First-principles data

low-density non-crystalline InGaZnO4 (mass density 5.53 g/cm³), O atom (neighbours Ga at 1.91 Å (which has 4 O), Zn at 1.99 Å (4 O), Zn at 1.99 Å (4 O), Zn at 2.07 Å (4 O); 2.94 Å from the defect) at an O vacancy (charge +1; the missing O was bonded to 1 In, 1 Ga and 1 Zn; nearest metals Ga at 1.7 Å, Zn at 1.9 Å, In at 2.3 Å, Ga at 2.8 Å and Ga at 3.3 Å) by r²SCAN (remark: not checked against measurements; a learned potential made the glass; this form is never the stable one in HSE06) => isotropic ¹⁷O hyperfine coupling -40.4 MHz, principal ¹⁷O hyperfine value (smallest in size) -29.6 MHz, principal ¹⁷O hyperfine value (middle in size) -29.6 MHz, principal ¹⁷O hyperfine value (largest in size) -62.0 MHz